Simulation summary

RhTeBr, sulfur substituting for bromine in a sheet, site fraction 1/12 by r²SCAN+D3(BJ) => net spin moment of the cell 1 μB, largest spin moment on one atom 0.286 μB
CsAlCl₄ (#62), neutral missing chlorine atom (site 1 of 3), calculated in a cell of 24 atoms by LDA => net spin moment of the cell 1.002 μB, largest spin moment on one atom 0.179 μB
SrBiO3 (R3), neutral Sr vacancy (site 1 of 2), 30-atom cell by rSCAN (remark: doubtful) => net spin moment of the cell 0.252 μB, largest spin moment on one atom 0.032 μB
α-CuInSe₂, iron substituting for copper, 25% Fe doping by GGA-PBEsol => net spin moment of the cell 3.042 μB, largest spin moment on one atom 2.695 μB